DFT results

SeTeZn2 (R3m, #160), (11-20) face by r2SCAN+rVV10 -> surface energy 0.43 J/m²
Al4Cu4P12Se4Si7 (P-4, #81) by HSE06 -> formation energy -0.46 eV per atom
Hf3Te4 (P6_3/m, #176) by r2SCAN+rVV10 -> net magnetic moment 0.00 μB per atom
SrCa4SnSi2O8I4 (P1) by r2SCAN -> density 4.01 g/cm³, energy above competing phases 26 meV/atom, cohesive energy 5.20 eV/atom
BC2P (I-42d) by evGW0 from r2SCAN -> least direct gap by evGW0 2.81 eV
Ti6NbCN6 (R3m), spin-orbit: if heavy by anisotropic Eliashberg theory in r2SCAN -> superconducting temperature by anisotropic Eliashberg theory in r2SCAN, with any correction for spin-orbit coupling 15.5 K
CrNiSb2 (P-3m1, #164) by r2SCAN -> volume 19.2 Å³ per atom
damiaoite (In2Pt) by r2SCAN -> mean ε2 of the transitions between bands from 800 to 2500 nm 19.9, mean absorption of a small sphere in water from 700 to 1350 nm 1.9 μm² per μm³, mean absorption of a small sphere in water from 400 to 700 nm 27.1 μm² per μm³
B2BeO4 (I-42d, #122), temperature: 300 by Boltzmann equation in r2SCAN -> mean lattice thermal conductivity at 300 K by the Boltzmann equation in r2SCAN 143.73 W/(m K), lattice thermal conductivity in its worst direction at 300 K by the Boltzmann equation in r2SCAN 142.54 W/(m K), ratio of the best direction's lattice thermal conductivity to the worst's at 300 K by the Boltzmann equation in r2SCAN 1.01, mean width of the phonons, as a share of their frequency, at 300 K by the Boltzmann equation in r2SCAN 0.18 %, share of the lattice thermal conductivity that is tunnelling between modes at 300 K by the Boltzmann equation in r2SCAN 0.63 %
OsIrAl2 (Fm-3m), spin-orbit: if heavy by the bands' velocities (r2SCAN, with PBEsol's spin-orbit correction) -> plasma energy in r2SCAN, with any correction for spin-orbit coupling 6.30 eV
CuBe2GaTe4 (I-4) by r2SCAN -> volume 24.8 Å³ per atom
GeHgS (P2_1/m, #11), (10-1) face by r2SCAN+rVV10 -> surface energy 0.26 J/m²
Re5Al3 (P4/mmm) by r2SCAN (remark: the magnetic order is undecided) -> net magnetic moment 0.10 μB per atom
B4MgSc (P6/mmm, #191), spin-orbit: if heavy by r2SCAN -> phonon-limited resistivity at 300 K along the best direction in r2SCAN, with any correction for spin-orbit coupling 9.44 μΩ cm, ratio of the highest to the lowest resistivity by direction in r2SCAN, with any correction for spin-orbit coupling 1.71, phonon-limited resistivity at 77 K by Ziman's formula in r2SCAN, with any correction for spin-orbit coupling 0.36 μΩ cm, rise of the phonon-limited resistivity with temperature at 300 K 0.552 % per K, Drude lifetime of the electrons at 300 K in r2SCAN, with any correction for spin-orbit coupling 20.2 fs, plasma energy in r2SCAN, with any correction for spin-orbit coupling 4.71 eV
B2O6SrZr (R-3, #148) by r2SCAN -> bulk modulus 110 GPa
AlB2CoO6 (R-3, #148), temperature: 300 by Boltzmann equation in the hybrid HSE06 -> mean lattice thermal conductivity at 300 K by the Boltzmann equation in HSE06 46.23 W/(m K), lattice thermal conductivity in its worst direction at 300 K by the Boltzmann equation in HSE06 39.67 W/(m K), ratio of the best direction's lattice thermal conductivity to the worst's at 300 K by the Boltzmann equation in HSE06 1.25, mean width of the phonons, as a share of their frequency, at 300 K by the Boltzmann equation in HSE06 0.52 %, share of the lattice thermal conductivity that is tunnelling between modes at 300 K by the Boltzmann equation in HSE06 0.65 %